yttrium lutetium scandium oxide (Y2LuScO6) (R3), R3-type order, 50% pairs of dissimilar atoms
functional: SevenNet-l3i5 (machine-learned potential)
relative energy taking the R3 atomic ordering with 100% unlike-species pairs as zero: 12.25 meV per atom

scandium indium gallium oxide (Sc2InGaO6) (R3), R3-type order, 62% pairs of dissimilar atoms
functional: MACE-MPA-0 (machine-learned potential)
relative energy taking the R3 atomic ordering with 100% unlike-species pairs as zero: 4.145 meV per atom

Sc2AlBiO6 (R3), R3 order with 38% unlike pairs
functional: MACE-MPA-0+D3(BJ) (machine-learned potential)
relative energy taking the R3 atomic ordering with 100% unlike-species pairs as zero: -14.72 meV per atom

indium gallium aluminum oxide (InGa2AlO6) (R3), R3-type order, 46% pairs of dissimilar atoms
functional: MACE-MPA-0 (machine-learned potential)
relative energy taking the R3 atomic ordering with 100% unlike-species pairs as zero: 31.27 meV per atom